{"formula": "GaZr4Si7", "sg": "Imm2", "case": "(101) surface", "xc": "the study of adsorption in HSE06+D4 (starting from r2SCAN's structures)", "remark": "on one of two sides that nearly tie", "adsorption energy of H by HSE06+D4 [eV]": -0.82, "adsorption energy of H less that of N by HSE06+D4 [eV]": 0.47}
{"formula": "CrNi15TlSi7O32", "sg": "R3m", "xc": "r2SCAN+U", "remark": "the magnetic order is undecided", "net magnetic moment [μB per atom]": 0.02}
{"formula": "Al3Mn2Si", "sg": "C2", "case": "spin polarisation off", "xc": "DFT (r2SCAN)", "shear modulus [GPa]": 95.8, "Young's modulus [GPa]": 242}
{"formula": "ThCoGe2", "sg": "Immm", "case": "(105) surface", "xc": "DFT (r2SCAN)", "remark": "on (105), nearest to Co", "barrier to splitting gaseous H2 in r2SCAN [eV]": 0.08}
{"formula": "Sr21B6N20", "sg": "Pm", "xc": "DFT (r2SCAN)", "calculated band gap [eV]": 0.12}
{"formula": "CuAs", "sg": "P63/mmc", "xc": "DFT (r2SCAN)", "density [g/cm³]": 6.21, "energy above competing phases [meV/atom]": 208, "cohesive energy [eV/atom]": 3.18, "states at Fermi level [per eV per atom]": 0.47}
{"formula": "NiCo3Si8", "sg": "Pm-3m", "xc": "DFT (LDA)", "net magnetic moment [μB per atom]": 0.00}
{"formula": "Bi3SbTe6", "sg": "R-3m", "case": "(0001) surface", "xc": "r2SCAN+rVV10", "surface energy [J/m²]": 0.16}